First-principles data

La2MgGeO6 (R-3) by HSE -> net magnetic moment 0.0 μB per atom
CaFeO(AsO4) (P-1, no. 2) by r²SCAN+U -> volume 12 Å³ per atom